Simulation summary

Formula; Symmetry; Case; Theory; Remark; Surface energy [J/m^2]
(111)-oriented Pb4Zr3TiO12 surface; Cm, no. 8; -; r2SCAN; -; 0.96
(111)-oriented Ru3Ge4Sb3 surface; Im-3m, no. 229; -; r2SCAN; -; 0.92
(100)-oriented zinc-blende BP surface; F-43m, no. 216; -; r2SCAN+rVV10; may be polar; 2.64
(121)-oriented UW4C4 surface; I4/m, no. 87; -; r2SCAN; -; 2.29
(011)-oriented Cs5Rb4AuO surface; Cmcm, no. 63; -; r2SCAN; -; 0.08
Mg2Si; Fm-3m; (110) surface; r2SCAN; -; 0.86
(11-20)-oriented Cu2ZnGaSi2P3S3 surface; P31, no. 144; -; r2SCAN; may be polar; 0.84
(103)-oriented CaPt2Be2 surface; I4/mmm, no. 139; -; r2SCAN; perhaps lowered by a distortion; 1.18
(321)-oriented Cs3TlI4 surface; Im-3m, no. 229; -; r2SCAN+rVV10; -; 0.22
(201)-oriented Cs2Te2 surface; Pbam, no. 55; -; r2SCAN+rVV10; -; 0.29
MgBeTe2; I-42d; (103) surface; r2SCAN+rVV10; -; 0.61
(10-11)-oriented GeB39As37Te surface; P3, no. 143; -; r2SCAN; -; 1.73
(201)-oriented Ba4SrSn5O15 surface; P4/mmm, no. 123; -; r2SCAN; may be polar; 1.38
Na2MgSiS4; C2/c; (11-2) surface; r2SCAN+rVV10; -; 0.43
Sn3WO6; P-1; (01-1) surface; r2SCAN; -; 0.18
Bi2Nb3Te5; I-43m; (211) surface; r2SCAN+rVV10; may be polar; 1.05
(111)-oriented Ti2VW surface; F-43m, no. 216; -; r2SCAN; -; 2.23
Na4Tl4Al6Si6O24BrF; P23; (110) surface; r2SCAN; perhaps lowered by a distortion; 1.06
(11-1)-oriented WO3 surface; Cc, no. 9; -; r2SCAN; may be polar; 0.62
orthorhombic ZnGeN2; Pna21; (320) surface; r2SCAN+rVV10; may be polar; 2.24
(010)-oriented Ga2Al3BiSb3As surface; P1, no. 1; -; r2SCAN; -; 0.66
molybdenite (MoS2); P63/mmc, no. 194; (0001) slab; r2SCAN+D4; -; 0.16
(103)-oriented TaSi2 surface; I4/mmm, no. 139; -; PBEsol; -; 2.19
chalcopyrite CdGeAs2; I-42d; (103) surface; r2SCAN; -; 0.62
MoReSi2; P21; (001) surface; r2SCAN; -; 2.49
(100)-oriented InAl4As5 surface; P21, no. 4; -; r2SCAN+rVV10; -; 0.84
(111)-oriented CaHgSi surface; F-43m, no. 216; -; r2SCAN+rVV10; -; 0.68
(10-11)-oriented Mg2ZnN2 surface; R-3m, no. 166; -; r2SCAN; -; 0.96
(11-20)-oriented InGeAsS surface; R3m, no. 160; -; r2SCAN; -; 0.92
Dy2Ir3Al; R-3m; (01-12) surface; r2SCAN; -; 1.79
BaPt3Zn2; P6/mmm; (11-21) surface; r2SCAN+rVV10; -; 1.43
(201)-oriented TlVCl6 surface; C2/c, no. 15; -; r2SCAN+rVV10; may be polar; 0.26